DFT results

1. gaseous OsO3F2, name: difluorotrioxoosmium: ωB97M-V without VV10//ωB97X-D3(BJ) dipole moment 0.00 D
2. CoCl<sub>2</sub> (10-14) surface, reaction Co* + NH3(g) → Co(NH3)* at a top Co atom (originally bonded to 5 Cl), 1.49 nm^2 surface supercell: r²SCAN+rVV10 (remark: not checked against measurements) reaction energy of ligand uptake -1.15 eV
3. [SnCl(H<sub>2</sub>O)<sub>3</sub>]⁺ cation in water, disphenoidal geometry, multiplicity 1: ωB97M-V/SMD//B3LYP-D4 with no outer waters tin–chlorine Wiberg bond order (WBO) 0.73, smallest Sn–O(water) Wiberg bond index (WBI) 0.24, greatest Sn–O<sub>w</sub> Wiberg index among the water ligands 0.32
4. the gas-phase ligand exchange Al(CH3)2Cl + Si2H6 → AlH(CH3)Cl + CH3SiH2SiH3: ωB97X-D3(BJ) reaction entropy ΔS<sub>r</sub> (298 K, 1 bar) 10.8 J/(mol K), ZPE contribution to the enthalpy of reaction 1.3 kJ mol⁻¹
5. aqueous oxidation of the Si-Si bond of SiH3-SiH3 (a cluster model of silicon) by H2O2 with HF, 3 extra waters included explicitly, relative to the preassociated etchant at 1 M, single-step oxidation path: ωB97M-V/C-PCM//B3LYP-D4 (remark: this method missed its lab check; the change with temperature is unreliable) log10 of the Eyring rate constant per bond (s⁻¹) at 80 °C and 1 M preassociated etchant -9.6
6. gaseous BBr3(OMe2)⁺, doublet, cation of: tribromo(dimethyl ether)boron: ωB97X-D3(BJ) energy of zero-point vibrations 2.446 eV
7. aqueous conversion of [VO2(C3H2O4)(H2O)]⁻ (distorted trigonal bipyramidal, singlet, ligand bound by 2 carboxyl O) to [VO2(C3H2O4)(H2O)2]⁻ (octahedral, singlet, ligand bound by 2 carboxyl O), balanced by liquid water; ligand, in any protonation state: malonate: ωB97M-V/SMD//B3LYP-D4 with no outer waters (remark: not checked against measurements) ΔG° at 25 °C 17.2 kJ mol⁻¹
8. HfO<sub>2</sub> in space group Pca2₁ (No. 29), (001) layer, -2% biaxial strain, lowest polarization-inversion path found with no constraint on the path, 32 formula units: r²SCAN+rVV10 (remark: not checked against measurements) polarization switching barrier 33.2 meV per formula unit
9. CCHCCHCHCC* on Ru(0001): optB88-vdW//rev-vdW-DF2 (remark: the same calculation in rev-vdW-DF2 missed its lab check) formation energy (reference species: CH<sub>4</sub>(g), H<sub>2</sub>(g)) 7.32 eV
10. gaseous i-C3F7CN, name: heptafluoroisobutyronitrile: PBE0-D3(BJ)//ωB97X-D3(BJ) (remark: not checked against measurements; DFT may falsely share the charge between the ion's pieces) adiabatic ionization energy (the cation is much stretched) 12.09 eV
11. the gas-phase dissociative electron attachment e⁻ + SnMe2(NMe2) → SnMe2 + NMe2⁻: B2GP-PLYP-D3(BJ)//ωB97X-D3(BJ) (remark: not checked against measurements) thermodynamic threshold energy at 0 K 1.12 eV
12. gaseous CFClI, name: chlorofluoroiodomethyl radical: CCSD(T)//ωB97X-D3(BJ) (remark: not checked against measurements) vertical ionisation energy (VIE) 8.56 eV, vertical electron affinity 0.93 eV, adiabatic electron affinity EA_ad 2.33 eV, anion vertical detachment energy 3.32 eV
13. vapor-phase conversion of MoI<sub>4</sub> into MoH(SiH<sub>3</sub>)I<sub>4</sub> via SiH<sub>4</sub> oxidative addition: ωB97X-D3(BJ) Hirshfeld charge of Mo in the first reactant 0.34 e, internuclear distance of the reacting Si–H bond in the second reactant 1.48 Å, MBO(Si–H) for the reacting bond in the second reactant 0.96, Hirshfeld (stockholder) charge of silicon in the second reactant 0.29 e
14. In-Ga-Zn oxide (amorphous, 1:1:2 metal atomic ratio), O atom (bonded to 1 In and 3 Zn at 2.00 to 2.08 Å), quenched, defect-free, sample ID 4: HSE06 on r²SCAN geometries (remark: such values missed their lab check; a learned potential made the glass) ¹⁷O quadrupolar coupling constant C_Q -1.22 MHz
15. O-deficient orthorhombic Pca2_1 HfO<sub>2</sub> with uncompensated vacancies on 1.56% of the O sites, (111) film at +2% biaxial strain, Hf32O63 cell, uniform polarization reversal through the tetragonal structure: DFT (PBEsol) (remark: the same calculation in r2SCAN+rVV10 missed its lab check; real films switch at far lower fields) ideal coercive field from the steepest point of the switching energy profile, forward 14.0 MV/cm, intrinsic coercive field from the maximum slope of the switching path, backward 15.3 MV/cm
16. clean Si(100)-p(2×2) with buckled dimers, C atom (bonded to 2 F, and to 2 Si of the surface) of intact adsorbed CF2, adsorbate coverage of 0.85 per nm²: PBEsol ΔSCF on r²SCAN+rVV10 geometries (remark: not checked against measurements) shift in C 1s core ionisation energy relative to carbon attached to 2 F in CF<sub>2</sub> gas -5.70 eV
17. Cl on O's site in amorphous In-Ga oxide (In:Ga = 3:1), at an O site originally bonded to Ga at 1.84 Å, Ga at 1.98 Å, In at 2.24 Å, In at 2.43 Å, Fermi level at the conduction band minimum, against ½Cl2 and ½O2: DD-PBE0 (remark: a learned potential made the glass; not checked against measurements; one site in one model; includes a lasting rearrangement of the glass) energy required to form the defect in charge state +1 2.18 eV, energy required to form the defect in charge state -1 2.54 eV
18. RuTi (space group Pm-3m), titanium vacancy (V<sub>Ti</sub>) diffusion, matrix self-diffusion: PBEsol on r²SCAN geometries (remark: not checked against measurements; activation energies built on it missed their lab check) migration barrier in all three dimensions 2.65 eV
19. Si<sub>0.5</sub>Ge<sub>0.5</sub>(100) 2×1 with a single H bonded to each dimer atom, etch step (*Ge)(*GeH)(*Si)SiH + HF(g) + HF(g) → (*Ge)(*GeH)(*Si)SiF + HF(g) + H2(g) (HF replacing H, with a second HF as the proton's relay), site with one Si atom initially bonded to one H (1.49 Å), one Si (2.36 Å) and two Ge (2.40, 2.45 Å), 1.22 nm² surface cell: RPBE//r²SCAN+rVV10 (remark: not checked against measurements; one random arrangement of the alloy) total adsorption energy of both molecules before reaction, negative if bound -0.02 eV, ΔE (separated reactants → separated products) -0.87 eV, ΔE from separated reactants to adsorbed products, prior to desorption -0.90 eV, E<sub>des</sub>,total (both gaseous products) 0.03 eV
20. β-Si<sub>3</sub>N<sub>4</sub>(0001) functionalized with NH<sub>2</sub> at 6.0/nm² and NH at 6.0/nm², gain peak (mostly the C-H stretch of CH3 bonded to N; the lower in wavenumber of 2 such) in the infrared difference spectrum (after less before, reacting groups only, field normal to the surface, 20 cm-1 line width) of the step N-H* + Hf(NMe2)4 → N-Hf(NMe2)3* + HNMe2, supercell cross-section 1.5 nm²: r²SCAN+rVV10 (remark: such values missed their lab check in r2SCAN+rVV10; the product may have lower forms) wave number (harmonic) 2945 cm-1
21. gas-phase reaction Ir(thd)(CO)2 → Ir(thd)(CO) + CO, thd: 2,2,6,6-tetramethyl-3,5-heptanedionato: ωB97M-V//PBE0-D3(BJ) (remark: not checked against measurements) bond strength as the dissociation enthalpy at T = 298 K 274.4 kJ mol⁻¹, reaction free energy at 298 K and 1 bar 225 kJ mol⁻¹, reaction free energy at 500 K and 1 bar 191 kJ mol⁻¹, reaction free energy at 700 K and 1 bar 157 kJ mol⁻¹
22. Ga vacancy near the interface of Al2O3 on GaN(0001), interface 1: Ga-polar GaN(0001) against Al<sub>2</sub>O<sub>3</sub>, site 6.1 Å into GaN with 4 N neighbours: HSE06 hybrid DFT (remark: one site in one model; this method missed its lab check) E(0/-1) − E<sub>V</sub>, with E<sub>V</sub> of GaN 1.41 eV, E<sub>c</sub> − E(0/-1), GaN 1.80 eV, ε(0/-1) − E<sub>VBM</sub>, a-Al<sub>2</sub>O<sub>3</sub> 1.78 eV, energy from the 0/-1 transition level up to the amorphous Al<sub>2</sub>O<sub>3</sub> CBM 3.65 eV, E(-1/-2) − E<sub>V</sub>, with E<sub>V</sub> of GaN 1.84 eV, E<sub>c</sub> − E(-1/-2), GaN 1.37 eV
23. the gas-phase reaction Zr(NEt2)(OMe)3 → ZrH(OMe)3 + EtN=CHMe: CCSD(T)//PBE0-D3(BJ) (remark: not checked against measurements) enthalpy of reaction at 298 K 171.4 kJ mol⁻¹
24. CF<sub>3</sub> on clean NiAl(110), adsorbed as the whole molecule, 1.08 per square nanometre: vdW-DF2 (remark: the same calculation in r2SCAN+rVV10 missed its lab check; at best metastable, as a reacted form is lower in r2SCAN+rVV10) adsorption energy E<sub>ads</sub> (negative = exothermic) -1.68 eV